Computed values

compound, symmetry, system, method, remark, result
KC3ON4H, Fdd2, -, r2SCAN, -, E_f -0.47 eV per atom
BaCu3Ni4(P2O7)4, "P2, #3", -, r²SCAN+U, -, density 4.26 g/cm^3; energy above the convex hull of competing phases 59 meV/atom
Mn2As, "P-43m, #215", elements: metals, r2SCAN, another defect is cheaper, ΔE for the lowest-energy site swap of two unlike atoms 3.07 eV
CuInZr2S6, "P21/m, #11", (001) slab, r²SCAN+rVV10, -, ionization energy 6.04 eV
CuNbO3, "C2/m, #12", N substitutional on O, "the study of a defect (r²SCAN, against HSE06's band edges, with one trapped carrier's self-interaction removed)", -, dopant formation energy at mid-gap 2.97 eV
Ca3Hf7C5O3N2, "P4/mmm, #123", -, r2SCAN, -, modulus of rigidity (G) 151 GPa; Young's modulus E 360 GPa
Hf4NbC4N, "C2/m, #12", -, r2SCAN, -, modulus of rigidity (G) 206 GPa; Young's modulus E 490 GPa
CaMn2P2, P-3m1, (10-11) surface, r2SCAN, -, ionization energy 3.90 eV